Calculated properties

an optimally tuned hybrid (PBE-based) predicts that SrTiCl6 [P1] has an optimally tuned short-range exact-exchange fraction of 39.4 % and a spatial spread of the Wannier orbital on which the hybrid functional is tuned of 1.41 Å².